Calculated properties

Ti2InC (P63/mmc); r2SCAN; volume per atom: 15.0 Å³/atom
TiTaCSi (R3m), 6 GPa; SevenNet-0 (machine-learned potential); volume per atom: 13.0 Å³/atom
Ba3ZrSn2O9 (Cmmm); rigid-ion Morse (force field); volume per atom: 14.3 Å³/atom
Cd2HgS2Se (P3m1); Stillinger-Weber (force field); volume per atom: 25.9 Å³/atom